ScGaAl2N4 [P2/m] by PET-OMAD-S (machine-learned potential) → shear modulus (Hill average) 153.8 GPa, Young's modulus (Hill average) 371.8 GPa, Poisson's ratio (Hill average) 0.209, longitudinal speed of sound in a polycrystal 9.135 km/s, transverse speed of sound in a polycrystal 5.542 km/s, elastic Debye temperature 866.6 K
half-Heusler SnPdZr by PET-OMAD-S (machine-learned potential) → shear modulus (Hill average) 50.76 GPa, Young's modulus (Hill average) 133.9 GPa, elastic constant C11 181.7 GPa, elastic constant C12 93.84 GPa, elastic constant C44 55.90 GPa, Poisson's ratio (Hill average) 0.319
In3AlN3Sb [P3m1] by PET-OMat-S (machine-learned potential) → shear modulus (Hill average) 28.15 GPa, Young's modulus (Hill average) 75.71 GPa, elastic constant C11 118.4 GPa, elastic constant C12 68.41 GPa, elastic constant C13 56.75 GPa, elastic constant C33 131.3 GPa
Au4RhMg2 [I4/mmm, #139] by PET-OMat-S (machine-learned potential) → shear modulus (Hill average) 39.36 GPa, Young's modulus (Hill average) 105.0 GPa, elastic constant C11 170.3 GPa, elastic constant C12 69.02 GPa, elastic constant C13 84.38 GPa, elastic constant C33 131.4 GPa